Crystal	Symmetry	System	Functional	Result	measured
Mg$_{3}$Mo$_{5}$Rh$_{4}$	#123	-	r2SCAN	ΔH$_{f}$ -0.24 eV atom⁻¹	-
ThP (thorium monophosphide)	#225	-	r2SCAN	bulk modulus B$_{0}$ 117 GPa	bulk modulus 137 GPa
Ni12B3P	Pm	(101) surface, no spin	PBEsol	surface energy 2.39 J/m^2	-
Ag$_{2}$Co$_{2}$In(PO$_{4}$)$_{3}$	#15	-	r2SCAN+U	modulus of rigidity (G) 48 GPa; E 127 GPa	-
Sc$_{6}$Al$_{2}$N	#225	-	Meep, on r2SCAN	ER of the wire-grid polarizer (WGP) at 365 nm 16.3 dB; wire-grid transmittance T at λ = 365 nm 62 %	-
GaPO$_{4}$ (gallium phosphate)	#82	-	DD-r2SCANH with spin-orbit coupling	DD-r2SCANH minimum direct gap minus fundamental gap 0.37 eV	-
Au$_{6}$Ge$_{5}$S$_{9}$	#17	wavelength: 555, thickness: 200	r2SCAN+rVV10, from the optical spectrum	free-carrier plasma energy 2.10 eV	-
Ir$_{7}$Al	#225	-	r2SCAN, quasi-harmonic to first order	average linear CTE at 300 K (r2SCAN) 7.0 ppm/K; r2SCAN average linear TEC in the range 300–1000 K 7.3 ppm/K; r2SCAN-calculated mean Grüneisen constant at 300 K 2.50; thermal pressure coefficient αK_T at 300 K calculated with r²SCAN 7.09 MPa/K	-
chalcopyrite lithium aluminum telluride	-	-	r2SCAN+rVV10	bulk modulus B$_{0}$ 32 GPa	-
La$_{3}$Cu$_{3}$Bi$_{4}$	#220	-	HSE06	ΔH$_{f}$ -0.83 eV atom⁻¹	-
HfTiCuAl5	Pmm2	spin-orbit: if heavy	the Boltzmann equation for a metal (r2SCAN, scaled by Ziman's formula, with PBEsol's spin-orbit correction)	electrical resistivity due to phonon scattering at 77 K in the Ziman approximation, using r2SCAN with any correction for spin-orbit interaction 0.88 μΩ cm	-
Cs$_{2}$GeCl$_{2}$F$_{2}$	#42	-	r2SCAN+rVV10	maximum M$_{2}$ (longitudinal acoustic mode) 33.40 10⁻¹⁵ s³/kg; Brillouin figure (n⁷p²/ρv)_max 338.7 10⁻⁹ m² s/kg; orientation-averaged dn/dp 31.57 10⁻³ per GPa; maximum stress-optic constant C 15.1 per TPa	-
LiHg$_{2}$	#180	-	r2SCAN	average volume per atom 20.9 A^3/atom	-
Bi$_{3}$InS$_{6}$(10$\bar{1}$7)	#160	-	r2SCAN+rVV10	surface energy 0.51 J/m^2	-
ReRuAl(100)	#99	-	PBEsol	WF 4.13 eV	-
HfTa$_{3}$O$_{6}$	#148	temperature: 300	Boltzmann equation in r2SCAN	average lattice thermal conductivity at 300 K from the Boltzmann transport equation with r2SCAN 12.89 W/mK; minimum principal component of κ$_{ph}$(300 K) from the BTE at the r²SCAN level 12.17 W/mK; lattice thermal conductivity anisotropy ratio κ$_{max}$/κ$_{min}$ at 300 K (BTE, r2SCAN) 1.18; mean relative spectral width of the phonon modes at 300 K from Boltzmann transport theory at the r²SCAN level 0.89 %; wave-like tunneling fraction of the lattice thermal conductivity at 300 K from the Boltzmann transport equation with r2SCAN 1.50 %	-